Compound & Space group & Functional & Result \\
\hline
Co7 Fe8 Ni1 & R3m & DFT-r2SCAN & formation energy -0.16 eV per atom \\
Ag3 Al3 Zn5 & P3m1 & DFT-r2SCAN & a-axis plasma frequency 6.54 eV; plasma energy along the b direction 6.54 eV; c-axis plasma energy ħω_p 6.73 eV \\